Simulation summary

We ran r2SCAN+rVV10 on the reaction GeH4(g) → GeH3* + H* (dissociative adsorption; GeH3 goes to the In atom and H to the P atom) at the two atoms of one dimer (bare In and bare P) on clean InP(001)-(2×4), heterodimer-terminated (cell area 2.77 nm²) and found that its post-reaction bond distance R(Ge-In) of the newly formed bond is 2.60 angstrom and its post-reaction bond distance R(H-P) of the newly formed bond is 1.42 angstrom.